{"formula": "Al3Sc2YN6", "sg": "C2, #5", "xc": "LDA", "remark": "doubtful: it includes the strain energy of another functional's geometry", "formation energy per atom [eV per atom]": -1.8}
{"formula": "Cu5Ni3", "sg": "P2/m, #10", "xc": "SevenNet-0 (machine-learned potential)", "lowest zone-center optical phonon frequency (negative if imaginary) [1/cm]": 64.34}
{"formula": "Al4NPAs2", "sg": "R3m, #160", "xc": "GFN1-xTB (tight binding)", "lowest zone-center optical phonon frequency (negative if imaginary) [1/cm]": 32.01}
{"formula": "CaSrAsBr", "sg": "P4/mmm, #123", "xc": "GGA-PBE", "volume per atom [Å³ per atom]": 30}
{"formula": "selenium disulphide (SeS2)", "sg": "C2, #5", "xc": "PET-MAD-S 1.6+D3(BJ) (machine-learned potential)", "remark": "doubtful: it relaxed to a cell whose proportions differ from the given one's by over 8%", "volume per atom [Å³ per atom]": 26}
{"formula": "AlGa2Sc2N5", "sg": "I4mm, #107", "xc": "PET-OMat-S (machine-learned potential)", "lowest zone-center optical phonon frequency (negative if imaginary) [1/cm]": -115.4}
{"formula": "GeSc2Se2Te2", "sg": "R3m, #160", "xc": "GGA-PBEsol", "DOS within ~0.2 eV of E_F [states/eV per atom]": 0.765}
{"formula": "GeSb2STe3", "case": "sheet, -1.5% uniaxial strain in its plane, at right angles to a shortest lattice vector", "xc": "GGA-PBE", "remark": "doubtful", "m_e* [m₀]": 0.11}
{"formula": "SnInO3Br", "sg": "Pmmm, #47", "case": "ε_biax = +2.4% in the (001) plane", "xc": "GGA-PBEsol", "remark": "doubtful", "DOS within ~0.2 eV of E_F [states/eV per atom]": 0.169, "E_strain [meV atom⁻¹]": 15.21}
{"formula": "Cu2Co", "sg": "P-3m1, #164", "xc": "EAM (force field)", "volume per atom [Å³ per atom]": 12}
{"formula": "diniobium pentoxide (Nb2O5)", "sg": "Pbam, #55", "xc": "GGA-PBE", "unit cell dimension a [Å]": 5.738, "b lattice parameter [Å]": 12.15, "cell parameter along the c axis [Å]": 3.588, "density [g/cm³]": 3.530, "⟨d_NN⟩ [Å]": 1.855, "min. Nb–1NN distance [Å]": 1.799, "experiment": "Nb2O5 (phase not stated): density 4.47 g/cm³"}
{"formula": "PbSnGe2", "sg": "Pmm2, #25", "case": "ε_biax = -1.6% in the (100) plane", "xc": "GGA-PBEsol", "unit cell dimension a [Å]": 4.359, "b lattice parameter [Å]": 4.343, "cell parameter along the c axis [Å]": 6.251, "density [g/cm³]": 6.612, "⟨d_NN⟩ [Å]": 2.607, "min. Pb–1NN distance [Å]": 2.700}
{"formula": "Cu4Ag2Ni", "sg": "I4mm, #107", "case": "ε_biax = -3% in the (001) plane", "xc": "GGA-PBEsol", "remark": "doubtful", "strain perpendicular to the (001) plane [%]": 5.814}
{"formula": "nickelous iodide (NiI2)", "sg": "C2/m, #12", "xc": "rVV10", "average of the 6 shortest interatomic distances from the Ni site [Å]": 2.769}
{"formula": "Al3BAs4", "sg": "R3m, #160", "xc": "SCAN", "m_e* [m₀]": 0.13}
{"formula": "In3PAs2", "sg": "Imm2, #44", "xc": "GGA-PBEsol", "lowest zone-center optical phonon frequency (negative if imaginary) [1/cm]": 48.42}
{"formula": "Cd2Ni3Fe3C2", "sg": "P4mm, #99", "xc": "PET-OMat-S (machine-learned potential)", "volume per atom [Å³ per atom]": 12}
{"formula": "Ga6N5P", "sg": "Cm, #8", "xc": "GFN1-xTB (tight binding)", "volume per atom [Å³ per atom]": 15}
{"formula": "MoSnCu2Se6", "sg": "R3, #146", "xc": "RPBE", "remark": "doubtful: it includes the strain energy of another functional's geometry", "formation energy per atom [eV per atom]": -0.1}
{"formula": "TaSi4C3Ge2", "sg": "P3m1", "case": "at 1 GPa", "xc": "rVV10", "unit cell dimension a [Å]": 3.053, "cell parameter along the c axis [Å]": 18.02, "density [g/cm³]": 5.416, "⟨d_NN⟩ [Å]": 2.097, "min. Ta–1NN distance [Å]": 2.123, "longest Ta bond length in the first coordination shell [Å]": 2.123}
{"formula": "In5PAsSb3", "sg": "R3m", "xc": "GGA-PBEsol", "volume per atom [Å³ per atom]": 31}
{"formula": "Ti2SiGe", "sg": "P2/m, #10", "case": "uniaxial strain ε = -2.4% along [100]", "xc": "GGA-PBE", "unit cell dimension a [Å]": 2.806, "b lattice parameter [Å]": 3.820, "cell parameter along the c axis [Å]": 5.768, "density [g/cm³]": 5.353, "⟨d_NN⟩ [Å]": 2.628, "min. Si–1NN distance [Å]": 2.607}
{"formula": "SnSiO4", "sg": "C2, #5", "case": "uniaxial strain ε = +2% along [100]", "xc": "HSE06@PBE", "theoretical smallest direct gap [eV]": 4.666}
{"formula": "PbSi5C6", "sg": "P3m1, #156", "xc": "PET-OMat-S (machine-learned potential)", "elastic constant C44 [GPa]": 107.0}